DFT results

Formula  Symmetry  System  Theory  Phonon-limited basal-plane resistivity at 300 K [micro-ohm cm]  ρph(300 K) along c [micro-ohm cm]  EPC constant λ  Electronic mean free path ℓ at 300 K [nm]
SrAlPd2Ga  I-4m2, tetragonal  at the lattice parameters of SrMgPd2Ga  DFT-r2SCAN  10.40  32.57  0.421  9.092